Computed values

Crystal & Space group & System & Functional & Remark & Result & expt. \\
\hline
double perovskite Cs2NaSbCl6 & - & neutral sodium self-interstitial (Na_i), vs. pure elements, 30 atoms/cell & DFT (LDA) & doubtful: it includes the strain energy of another functional's geometry & formation enthalpy -0.4 eV & - \\
ordered GeS0.5Te0.5 & P2_1/m & (010) face, 6.0 Å thick film & DFT-r2SCAN & - & calculated minimum vertical band gap 0.977 eV & - \\
L10 VRh & - & cadmium replacing rhodium (Cd_Rh), substitution level 1/16 & DFT-PBEsol & - & ΔE_sub 1.5 eV & - \\
ordered Ta0.75Nb0.25Co3 & P-6m2 & neutral tantalum monovacancy (V_Ta) (site 1 of 2), vs. pure elements, 48 atoms/cell & DFT-r2SCAN & doubtful: the cells may be in different spin or electronic states, so their differences needn't come from the stated change & formation enthalpy 2.0 eV & - \\
Y3CoAl3Sn2 & P-62m & - & MACE-MPA-0 (machine-learned potential) & - & bulk modulus B 79 GPa & - \\
CrPS3Te & - & Co substituting for Cr in a sheet, 1 in 6 & DFT-r2SCAN & - & EA 5.1 eV & - \\
zinc telluride (ZnTe) & P4_2/mnm & - & vdW-DF2 & - & calculated Eg 1.0 eV & ZnTe (phase not stated): band gap 2.26 eV (300 K, direct; zincblende and wurtzite not distinguished) \\
SrAgZn & P-62m & - & WC & - & N(E) within ~0.4 eV of EF 0.613 states/eV per atom & - \\
Ni2CuIn & I-4m2 & (100) surface, 5.6 Å film & DFT-PBEsol & - & work function φ 4.6 eV & - \\
Sc4Rh5In & P4/mmm & (110) face, 6.8 Å thick film & DFT-r2SCAN & - & work function φ 4.2 eV & - \\
GaB3N4 & P-43m & - & MACE-MPA-0+D3(BJ) (machine-learned potential) & - & formation energy -0.9 eV/atom & - \\
ZrTiNi2InSb & Fdd2 & - & PET-OMat-S (machine-learned potential) & - & bulk modulus B 116 GPa & - \\